First-principles data

rev-vdW-DF2 gives the (0001) surface plane of 2H-SnS2 a valence band maximum below the vacuum level of 6.87 eV. Experiment gives SnS2 (P-3m1) an ionisation energy of 6.54 eV.

r2SCAN+rVV10 predicts that the (10-10) surface plane of hexagonal LaHTe (No. 194) has a valence band maximum below the vacuum level of 5.10 eV.

r2SCAN+rVV10 gives the (114) surface of BaUO4 (I41/a) a valence band maximum below the vacuum level of 4.93 eV.

r²SCAN predicts that the (110) surface plane of orthorhombic LiSi2N3 (No. 36) has a valence band maximum below the vacuum level of 5.67 eV.